DFT results

r2SCAN meta-GGA run on ilmenite-type ZnSiO3 (R-3), +1.2% uniaxial strain along [0001] (remark: doubtful) finished: hole effective mass (harmonic mean over directions) = 2.257 m₀